First-principles data

Task: estimate the transition-state theory on optB88-vdW//r²SCAN+rVV10 result for HfCl4 adsorbed on a full inhibitor layer of (3-aminopropyl)triethoxysilane (bound by APTES → SiC7H18NO2* + C2H5O*; 1.3 per nm²) on clean W(110) (lateral cell area 1.48 nm², under 10 Pa of gas) (remark: not checked against measurements; the adsorbed precursor has a lower state, perhaps behind a barrier; the reference layer relaxed to a lower form; with estimated vibrations).
Answer: log10 of the equilibrium fractional coverage by the intact molecule, ignoring reactions (250 °C) -7.3

Q: What does rev-vdW-DF2//r²SCAN+rVV10 give for the reaction [C6H6N]* + MoO2Cl2 → Cl* + [C6H6N]MoO2Cl at a full inhibitor layer of aniline (bound by aniline → C6H6N* + H*; 1.7 per nm²) on clean a-HfO2 surface (1.19 nm² supercell) (remark: not checked against measurements; one patch of a glass that a learned potential made)?
A: The reaction energy (from the separated reactants to the adsorbed products) is -0.84 eV and the reaction energy (from the separated reactants to the separated products) is -0.28 eV.

Q: What does transition-state theory on r²SCAN+rVV10 give for the reaction Ru(acac)2(CO)2 → Ru(acac)(CO)2* + acac* (Ru(acac)2(CO)2 = bis(acetylacetonato)dicarbonylruthenium) at a full inhibitor layer of acetic acid (bound by AcOH → C2H3O2* + ½ H2; 7.6 per nm²) on clean Ru(0001) (lateral cell area 1.57 nm², under 10 Pa of gas) (remark: not checked against measurements; a surface atom is drawn up, over an unknown barrier; from a constrained structure, not a true saddle; the final products' energy is unknown; with estimated vibrations)?
A: The log10 of the net rate per site in s⁻¹, ignoring competing reactions (150 °C) is -83.9, the log10 of the net rate per site in s⁻¹, ignoring competing reactions (250 °C) is -68.5 and the log10 of the net rate per site in s⁻¹, ignoring competing reactions (350 °C) is -58.1.

Task: estimate the optB88-vdW//r²SCAN+rVV10 result for the reaction [C3H4F3S]* + MoO2Cl2 → Cl* + [C3H4F3S]MoO2Cl at a full inhibitor layer of CF3C2H4SH (bound by CF3C2H4SH → C3H4SF3* + ½ H2; 5.6 per nm²) on TiN(100) (clean surface) (1.78 nm² supercell) (remark: not checked against measurements; in the adsorbed product the ligand only bridges to the surface; other bonds change too).
Answer: reaction energy (from the separated reactants to the adsorbed products) -0.35 eV

Q: What does ωB97M-V//r²SCAN+rVV10 give for bis(N,N'-diisopropylacetamidinato)manganese adsorbed on a full inhibitor layer of (dimethylamino)trimethylsilane (bound by SiMe3(NMe2) + H* → SiC3H9* + C2H7N; 2.8 per nm²) on a-SiO2 slab with 4.1 surface OH per nm² (1.45 nm² supercell) (remark: not checked against measurements; one patch of a glass that a learned potential made; the slab has a lower form)?
A: The molecular adsorption energy (negative if bound) is -1.07 eV.

Q: What does r²SCAN+rVV10 give for the reaction [C4H9S]* + Cu(hfac)2 → hfac* + [C4H9S]Cu(hfac)* (Cu(hfac)2 = bis(hexafluoroacetylacetonato)copper) at a full inhibitor layer of butanethiol (bound by BuSH → C4H9S* + ½ H2; 6.1 per nm²) on clean Cu(111) (1.48 nm² supercell) (remark: a surface atom is drawn up, over an unknown barrier; an inhibitor lifts off the surface, over an unknown barrier; includes a rearrangement of the surface)?
A: The reacting Cu-S distance at the transition state is 2.20 Å, the reacting Cu-O distance at the transition state (shortest of 3) is 1.87 Å and the reacting Cu-O distance at the transition state (longest of 3) is 3.99 Å.

Q: What does transition-state theory on HSE06-D3(BJ)//r²SCAN+rVV10 give for Mo(C6H6)2 adsorbed on w-CoO(0001) with a bridging OH density of 5.7 × 10¹⁴ cm⁻² (Co native oxide model) (lateral cell area 1.40 nm², under 10 Pa of gas) (remark: not checked against measurements; a structure isn't fully relaxed)?
A: The log10 of the equilibrium fractional coverage by the intact molecule, ignoring reactions (250 °C) is -5.9.